Simulation summary

Crystal  Space group  Theory  Remark  Magnetic moment per atom [μB/atom]
RbLiPt  P4/nmm  r²SCAN  -  0.00
RbMnO2  C2/c  r2SCAN+U  -  0.00
Li3Sn  Fm-3m  r²SCAN  -  0.00
Ba3HgTa2O9  P-3m1  r2SCANh  -  0.00
LiFeRhO4  Imma  r2SCAN+U  -  0.57
Y2CoAlO6  P2_1/c  GGA-PBE  -  0.00
Y3UO6  R-3  r2SCAN+U  the magnetic order is undecided  0.30
Pb(SeO3)2  P21/c  r²SCAN  -  0.00
Cs2CoVO5  P2_1  r²SCAN  -  0.00
PdSnF6  Fm-3m  r²SCAN  -  0.00
Ti5ON4  I4/mmm  GGA-PBE  -  0.00
Ca2CeScO5  Cmcm  r2SCAN+U  the magnetic order is undecided  0.11
NdPmN2  R-3m  r2SCAN+rVV10  4f moments left out  0.00
Li4BiSe2I3  P-3m1  r2SCAN+D4  -  0.00
Ho2Th2SiSe3  P4/mmm  r²SCAN  4f moments left out  0.00
Ti2Ru3RhSi2  Pn-3m  r²SCAN  -  0.11
NaRuF4  Fdd2  r²SCAN  -  0.00
Ti2NiBeGe2  P-4m2  r2SCAN+rVV10  -  0.00
Ni9H  I-4m2  r²SCAN  -  0.62
Zn2(NH2)P  Cm  r²SCAN  -  0.00
SrFe(CN)4  C2/m  r²SCAN  the magnetic order is undecided  0.00
Cd3GaSb3  P-1  r2SCAN+rVV10  -  0.00
SrZrSe3  R-3  r2SCAN+rVV10  -  0.00
Y2MgNi3Sb3  P3m1  r²SCAN  -  0.00